Calculated properties

NaInTe$_2$ (C2, no. 5) by PET-MAD-S 1.6 (machine-learned potential) → formation energy -0.7 eV atom⁻¹
Nb$_4$B$_2$SnAs (P$\bar{6}$m2, no. 187) by SevenNet-l3i5 (machine-learned potential) → formation energy -0.5 eV atom⁻¹
SrPdAu$_4$ (P$\bar{6}$m2, no. 187) by PBEsol → formation energy -0.5 eV atom⁻¹
Sr$_2$PdPtSn$_6$ (Amm2, no. 38) by rMS-RPBEl → formation energy -0.6 eV atom⁻¹
TiPtSi (P$\bar{6}$2m, no. 189) by PET-OMat-S (machine-learned potential) → formation energy -0.9 eV atom⁻¹
SrHgAsH (P3m1, no. 156) by PBEsol → formation energy -0.5 eV atom⁻¹
TiGaO$_3$ (R$\bar{3}$, no. 148) by PBEsol → formation energy -2.4 eV atom⁻¹
Pd$_9$Al$_2$Cd (P$\bar{3}$m1, no. 164) by MS-B86bl → formation energy -0.5 eV atom⁻¹
rhombohedral CoTaO3 (R-3, #148) by r2SCAN → formation energy -2.2 eV atom⁻¹
V$_3$Mo$_2$ (R$\bar{3}$m, no. 166) by HSE06 → formation energy -0.1 eV atom⁻¹
AlNb2C2 (Immm) by HSE06 → formation energy -0.3 eV atom⁻¹
LiYSeTe (R3m) by r2SCAN → formation energy -1.8 eV atom⁻¹